Simulation summary

According to r2SCAN meta-GGA, Sn₂Co₄YGe₄ (100) [I4̄2m] (9.8 Å slab) has a work function φ of 4.55 eV.
According to PBEsol+DMFT, Al_Fe (next to 3 Co, 7 Fe and 4 Ge) in CoFe₄Ge₂ [R3̄m] (on 1 of 16 sublattice sites) has a largest long-lived d-shell local moment in the paramagnetic state of 2.194 μ_B and a max. d-shell μ_inst of 2.516 μ_B.